Simulation summary

Calculations on RbBeCl3 in #36 with PET-OMat-S (machine-learned potential) yield a V/N of 29.4 Å3/atom.
Calculations on KRbHgTe in F-43m with HSE yield a V/N of 39.1 Å3/atom.
Calculations on HfSeH2 in #160 with HSE yield a V/N of 11.9 Å3/atom.
Calculations on CuPt-ordered GaP0.5As0.5 in #160 with GGA-PBEsol yield a V/N of 21.4 Å3/atom.
Calculations on Ga3AlPSb3 in #8 (+1% biaxial strain in the (010) plane) with PET-OMat-S (machine-learned potential) yield a V/N of 27.9 Å3/atom.
With r2SCAN+SOC, we obtain for InTlAl3Sb5 in #44 a V/N of 31.9 Å3/atom.
With GGA-PBEsol, we obtain for titanium orthosilicate in #82 a V/N of 20.5 Å3/atom.
With r2SCANh, we obtain for InCu2PSe4 in #121 a V/N of 23.8 Å3/atom.